formula; space group; theory; computed band gap [eV]
Ca2ZnTe3; Immm; HSE06; 1.36